Calculated properties

Q: What does RPBE//r²SCAN+rVV10 give for the removal of one surface atom as IrF6(g) on clean Ir(100) surface after uptake of 10.2 F atoms/nm² (in-plane supercell area: 1.18 nm2) (remark: not checked against measurements; an upper bound)?
A: The E_rem, lowest value among the sites found, any ligands sourced from the surface is 2.93 eV.

Q: What does LC-ωPBE give for an O vacancy near the interface of SiO2 on the polar faces of 4H-SiC (3.1 Å into the amorphous SiO2 from interface 1, the Si face, (0001), of 4H-SiC against SiO2, total charge 0, reaction: Si-Si + a free H atom → Si• + H-Si, or a bridge of H) (remark: one path at one site in one model; the reactants have a lower arrangement; not checked against measurements)?
A: The forward reaction barrier is 1.13 eV and the ΔE = E_final − E_initial is -1.22 eV.

Task: estimate the r²SCAN+rVV10 result for a Br atom (bonded to Si of the surface; one of 2 alike) of reacted Br2 (split into 2 × Br (on Si)) on Si(111), with one H on each top Si atom (coverage 0.87 per nm²) (remark: other products may be lower).
Answer: bond length between adsorbate Br and surface Si 2.25 angstrom and vertical distance above the highest heavy atom of the adsorbate-free surface 2.2 angstrom

Q: What does PBEsol on HSE06 geometries give for Sc_Al-O_N in wurtzite AlN (space group P6_3mc) (0 charge state, S = 1/2, symmetry close to C1)?
A: The sum of Al atomic spin populations is 0.36 electrons, the sum of N atomic spin populations is 0.25 electrons, the sum of O atomic spin populations is 0.07 electrons and the sum of Sc atomic spin populations is 0.32 electrons.

Task: estimate the r²SCAN+rVV10//rev-vdW-DF2 result for SiHCl3 adsorbed on Ru/Si-terminated CsCl-type RuSi(110) precovered with 12.3 O per nm² (periodic surface cell of 0.97 square nanometres) (remark: the same calculation in rev-vdW-DF2 missed its lab check on clean surfaces; the surface itself rearranges; the layer rearranges into a lower form than its reference; the layer has a lower arrangement that the search missed; the search may have missed a lower arrangement of the layer; may include a further rebuilding of the surface).
Answer: adsorbate binding energy (negative = attractive) -0.50 eV

Q: What does HSE06 give for interstitial Cl near the interface of amorphous Al2O3 on amorphous InGaZnO4 (0.9 Å into the amorphous InGaZnO4 from interface 1, bonded to 1 Ga + 1 Zn at charge +1, bonded to 1 Ga + 1 Zn at charge -1) (remark: one site in one model; the defect moves or rebonds away from this site; this method missed its lab check)?
A: The Fermi contact coupling of 17O at the atom carrying the most spin, charge state 0 is -58.8 MHz.

Task: estimate the RPBE result for an N dangling bond (backed by three Ga) near the interface of Al2O3 on GaN(0001) (1.1 Å into the GaN from interface 2, the N face, (000-1), of GaN against Al2O3, total charge 0, reaction: N• + H2 → N-H + H) (remark: one path at one site in one model; not checked against measurements).
Answer: total-energy change from separated reactants to separated products -0.02 eV

Task: estimate the r²SCAN result for an O atom (bonded to 2 Ga; 1.65 Å from the defect) at interstitial H (charge +1; as a hydroxyl; nearest metals Ga at 2.4 Å, In at 2.8 Å, Ga at 2.8 Å, In at 3.0 Å and Ga at 3.1 Å) in amorphous In-Ga oxide (In:Ga = 1:2) (remark: such values missed their lab check; a learned potential made the glass).
Answer: nuclear quadrupole coupling constant C_Q of ¹⁷O 5.11 MHz and quadrupolar asymmetry parameter ηQ 0.60

Task: estimate the r²SCAN result for P_O in tetragonal rutile O2Sn (total spin moment of 0 μB in the +7 charge state and 1 μB in the +6 charge state, with a metastable structure in the +6 charge state) (remark: it has rearranged away from the named sites; one charge is never the lowest (negative U); an unsure charge correction; such values missed their lab check).
Answer: relaxation energy in charge state +7, from the equilibrium geometry of charge state +6 0.79 eV, SHR in charge state +7, from the geometry of charge state +6 28, effective phonon frequency ħΩ for charge state +7 in the +7/+6 configuration coordinate diagram 21 meV and effective phonon frequency ħΩ for charge state +6 in the +7/+6 configuration coordinate diagram 17 meV

Q: What does LAK ΔSCF on r²SCAN geometries give for a hydroxyl's O at interstitial H (charge +1) in amorphous In-Ga oxide (In:Ga = 1:5) (remark: a learned potential made the glass; without the cell's charged background, about 0.2 eV higher per unit of positive charge; some sites include a lasting rearrangement of the glass)?
A: The average O 1s chemical shift from the mean oxygen binding energy in the defect-free film (32 sites) is 1.42 eV, the O 1s core-level shift (CLS) from the mean O 1s BE of the defect-free film, minimum across 32 sites is 0.27 eV, the Eb(O 1s, highest of 32 sites) − Eb(O 1s, defect-free film mean) is 2.10 eV, the O 1s BE shift vs. the defect-free film's O mean (average of the 14 sites with 2 Ga as bonded neighbors) is 1.56 eV, the O 1s core-level shift (CLS) from the mean O 1s binding energy of the defect-free film, averaged over the 5 sites with 2 In and 1 Ga nearest neighbours is 1.49 eV and the O 1s core-level shift (CLS) from the mean O 1s binding energy of the defect-free film, averaged over the 9 sites with 1 In and 1 Ga nearest neighbours is 1.12 eV.

Q: What does DD-PBE0 give for H_i in a-In-W-O (In:W = 5:1) (structure 4, 165 atoms per cell, EF = EC, μ = ½E(H2)) (remark: a learned potential made the glass; not checked against measurements)?
A: The minimum formation energy among the sites for charge +1 is -0.67 eV and the formation energy at the energetically preferred site for net charge -1, taking only the hydride form for the -1 state is 0.15 eV.

Task: estimate the r²SCAN result for an O atom (neighbours Ga at 1.83 Å (which has 4 O), In at 2.09 Å (6 O), In at 2.27 Å (6 O); 2.55 Å from the defect) at an O vacancy with one H 2.1 Å away (charge -1; as H on metal; the missing O was bonded to 1 In and 3 Zn; the metals nearest to the vacant site are Zn at 1.6 Å, Zn at 1.9 Å, In at 2.0 Å, Zn at 2.7 Å and Zn at 3.3 Å) in a-In–Ga–Zn–O with cation ratio In:Ga:Zn = 3:1:1 (remark: not checked against measurements; a learned potential made the glass; it may ionize in a larger cell; metals trap two of the electrons, and in HSE06 such forms are almost never as stable as charge +1; without the cell's charged background, about 0.2 eV higher per unit of positive charge; with the core hole its sign may differ).
Answer: initial-state chemical shift of the O 1s binding energy from its mean in the defect-free film -0.24 eV and initial-state O 1s core-level binding energy shift relative to the same atom in the defect-free structure -0.46 eV

Q: What does PBEsol ΔSCF on r²SCAN+rVV10 geometries give for an O atom (bonded to 2 H, and to Zr of the surface; donating an H bond to O) of intact adsorbed H2O on hydroxylated monoclinic ZrO2(-111) surface (4.5 bridging OH/nm²) (areal coverage of 0.75 per square nanometer) (remark: not checked against measurements; a bond of the surface opens)?
A: The O 1s binding energy shift relative to O bonded to 2 H in gas-phase H2O is -2.36 eV.

Task: estimate the r²SCAN ΔSCF on r²SCAN+rVV10 geometries result for a C atom (bonded to H, C and 2 Co) of intact adsorbed dicobalt hexacarbonyl tert-butylacetylene on hydroxylated monoclinic HfO2(-111), with 2.3 terminal OH and 2.3 bridging OH per nm² (coverage 0.76 per nm²) (remark: not checked against measurements).
Answer: initial-state part of the C 1s shift (relative to C bonded to H, C and 2 Co in gaseous CCTBA) 0.69 eV

Q: What does HSE06 on r²SCAN geometries give for a Ga atom (bonded to 4 O; 2.71 Å from the defect) at an O vacancy holding one H (charge +1; as H on metal; the missing O was bonded to 3 In and 1 Ga; nearest metals In at 2.5 Å, In at 2.5 Å, In at 2.7 Å, Ga at 2.7 Å and In at 3.0 Å) in amorphous In-Ga oxide (In:Ga = 1:1) (remark: such values missed their lab check; a learned potential made the glass; includes a lasting rearrangement of the glass)?
A: The C_Q (e²qQ/h) of ⁷¹Ga is 12.9 MHz.

Q: What does r²SCAN give for P_In-Cd_In in zinc-blende InP (charge +1, atom: Cd with 4 P at 2.52 to 2.67 Å, part of the defect)?
A: The Cd Bader charge q (ground state) is 0.61 e.

Task: estimate the HISS result for substitutional carbon (C_O) with additional hydrogen near the a-SiO2/a-InGaZnO4 heterointerface (6.4 Å deep in a-InGaZnO4, measured from interface 2) (remark: one site in one model; includes a wider rearrangement of the stack; an unsure charge correction; its depth differs with its charge; not checked against measurements).
Answer: energy released on binding a free H atom, with the defect in charge state +6 both before and after 0.12 eV, energy released on binding a free H atom, with the defect in charge state +4 both before and after 0.81 eV, energy released on binding a free H atom, with the defect in charge state +3 both before and after 3.82 eV, H binding energy with EF at the valence band edge of a-InGaZnO4 (free-atom reference, positive = bound) 6.12 eV and H binding energy with EF at midgap of a-InGaZnO4 (free-atom reference, positive = bound) 4.34 eV

Task: estimate the HSE06 ΔSCF on r²SCAN+rVV10 geometries result for an I atom (bonded to Hf) of intact adsorbed HfI4 on amorphous Si2N2O surface bearing 1.7 NH2, 3.4 OH and 3.4 NH nm⁻² (areal coverage of 0.85 per square nanometer) (remark: not checked against measurements; one small patch, and a learned potential made the glass; the surface is metastable, as it has a lower form; a bond of the surface opens).
Answer: I 3d5/2 core-level shift (CLS) from the line of I bound to Hf in gas-phase HfI4 -3.24 eV

Task: estimate the DD-r²SCAN result for P on Si's site next to a vacancy of Si in alpha-quartz SiO2 (space group P3221) (net spin 1 μB at charge 0 and 0 μB at charge -1, in a metastable form at charge 0).
Answer: ε(0/-) − Ev 3.64 eV and Ec − ε(0/-) 6.94 eV

Task: estimate the r²SCAN-D4 on a saddle from the learned potential OrbMol-v2 result for the gas-phase formation of WO2(C2H5)Cl and Al(C2H5)2Cl from WO2Cl2 and Al(C2H5)3 via ligand exchange (remark: not checked against measurements; DFT didn't confirm this saddle).
Answer: electronic energy change from the separated reactants to the transition structure on the singlet potential energy surface -63.1 kJ/mol

Task: estimate the ωB97X-D3(BJ) result for the reactant complex for gas-phase oxidative addition of CH3OH to Ru(CH2CHCH2)2 to give RuH(CH2CHCH2)2(CH3O) (calculated as a singlet).
Answer: S − S(separated reactants) at 298 K and 1 bar -163.5 J/(mol K) and sum of Hirshfeld charges on the atoms of the first reactant -0.17 e

Task: estimate the LC-ωPBE-D3(BJ)/SMD//B3LYP-D4 result for the wet-etch step in which aqueous H2O2 breaks the Ge-O bond of the GeO2 cluster model GeF3-OGe(OH)3 while keeping its own O-O bond (with 3 extra explicit water molecules and 1 M etchant, via an associative route) (remark: this method missed its lab check).
Answer: Gibbs free energy barrier at 25 °C (largest rise from the reactants or any preceding minimum, including off-path minima) 45.2 kJ/mol and log₁₀(k_TST/s⁻¹) per bond (25 °C, [etchant] = 1 M) 4.9

Q: What does r²SCAN+rVV10 give for a lone H ad-atom directly on InAs(110), with no layer in between?
A: The closest In separation at the diffusion saddle point (lowest-barrier hop) is 1.81 angstrom, the adatom z coordinate at the saddle point of the easiest hop, with the clean surface's topmost atom at z = 0 is 0.57 angstrom, the Bader charge at the transition state of the lowest-barrier hop is -0.27 e and the Hirshfeld spin moment (absolute value) of the diffusing adatom at the top of the lowest hopping barrier is 0.08 μB.

Task: estimate the r²SCAN on r²SCAN+rVV10 geometries result for the reaction Ge-Ge + H2O → Ge-OH + H-Ge of one molecule with one Ge-Ge bond in non-crystalline GeSe (at one representative 2.47 Å bond, attacked Ge coordinated to 2 Se and 2 Ge, leaving Ge coordinated to 2 Se and 2 Ge at 91°, 102° and 151° to that bond) (remark: barely checked against measurements; a learned potential made the glass; probably about 0.2 eV too low, to judge by coupled cluster on molecules).
Answer: reaction barrier measured from the free molecule and the empty glass 2.08 eV and E_act with respect to the molecule's most favorable state next to the bond 2.42 eV

Task: estimate the r²SCAN result for Pt at the Σ11 (113)[1-10] symmetric tilt grain boundary of fcc Rh (solute on the Rh site 2.3 Å away from the interface plane, boundary area of 0.84 nm² per solute atom) (remark: this method missed its lab check).
Answer: segregation energy from substitutional solution in bulk rhodium (negative when the solute is bound) -0.01 eV

Q: What does r²SCAN give for Co substituting for Si at the (131) twin boundary in C54 TiSi2 (substituting for Si 3.2 Å from the boundary plane, one solute atom per 0.73 nm², with a the shortest axis and c the longest) (remark: not checked against measurements)?
A: The segregation energy relative to a substitutional site in bulk TiSi2 (negative = favorable segregation) is -0.39 eV.

Task: estimate the HSE06 result for missing O atom near the interface of amorphous ZrO2 with amorphous Al2O3 (site in the amorphous Al2O3 film, 4.1 Å off interface 1, CN = 3 (Al)) (remark: one site in one model; this method missed its lab check).
Answer: Fermi contact coupling of 27Al at the atom carrying the most spin, charge state +1 376.5 MHz

Task: estimate the HSE06 result for an added F atom (bonded to 3 Al at 1.77 to 1.95 Å; 0.5 Å into the amorphous Al2O3 from the interface) at an O vacancy with added 2 F (charge 0; 0.9 Å into the amorphous Al2O3 from the interface) in a stack of amorphous Al2O3 layer on beta-Ga2O3(-201) (remark: one small model of the interface; the glass has partly ordered).
Answer: IAO partial charge on F in the ground state -0.46 e

Q: What does r²SCAN + T-matrix give for Ag on Mg's site in MgO (space group Fm-3m) (charge -1) (remark: not checked against measurements; the defect's scattering is probably a little low; a charged defect's resonance can depend on the cell's size)?
A: The lowest phonon scattering resonance frequency (sharp or broad) from phase-shift analysis is 3.3 THz.

Q: What does r²SCAN+rVV10 give for Sn-substituted perovskite BaZrO3 (6 Sn on Zr sites per 8 formula units) (one SQS supercell, lattice and ions fully relaxed) (remark: not checked against measurements)?
A: The energy of formation from the perovskites, 0.25 BaZrO3 + 0.75 BaSnO3 is -53.6 meV per formula unit.

Q: What does r²SCAN molecular dynamics give for a recoiling O atom in InGaZnO4 (layered, Ga/Zn-ordered structure, axes b < a < c, bonded to 1 Ga and 3 In, 182-atom cell at 0 K, kicked along [-0.93 1 -0.13], 51° from pointing at a bonded neighbour, on a line that passes 0.7 Å from the O atom 3.3 Å ahead, one trajectory after a recoil of 20.6 eV) (remark: may be off, as a trajectory didn't conserve energy well)?
A: The distance of the primary knock-on atom (PKA) from its initial position at 28.31 fs is 3.13 angstrom, the distance of the primary knock-on atom (PKA) from its initial position at 41.35 fs is 3.69 angstrom, the distance of the primary knock-on atom (PKA) from its initial position at 62.16 fs is 4.36 angstrom, the distance of the primary knock-on atom (PKA) from its initial position at 92.79 fs is 5.34 angstrom, the distance of the primary knock-on atom (PKA) from its initial position at 140.37 fs is 5.07 angstrom and the distance of the primary knock-on atom (PKA) from its initial position at 207.97 fs is 5.14 angstrom.

Task: estimate the r²SCAN result for Sn_Hf in hafnon (HfO4Si) (M_tot = 0 μ_B at q = 0, M_tot = 1 μ_B at q = -1) (remark: one charge is never the lowest (negative U); this method missed its lab check).
Answer: ε(0/-) − Ev 4.42 eV and Ec − ε(0/-) 1.57 eV